Calculated properties

a-InGaO (In:Ga = 1:2), H atom (neighbours Ga at 1.63 Å (which has 3 O), In at 2.06 Å (5 O); nearest O at 2.64 and 2.65 Å) at an O vacancy holding one H (charge 0; as H on metal; the missing O was bonded to 2 In and 1 Ga; nearest metals Ga at 1.8 Å, In at 2.2 Å, In at 2.3 Å, Ga at 3.0 Å and Ga at 3.4 Å)
functional: HSE06 on r2SCAN geometries
remark: not checked against measurements; a learned potential made the glass; this form is never the stable one in HSE06
A_iso(¹H): 52.2 MHz
¹H HFCC (smallest-magnitude principal component): 47.7 MHz
¹H A-tensor principal value (middle by absolute value): 49.0 MHz
¹H HFCC (largest-magnitude principal component): 60.0 MHz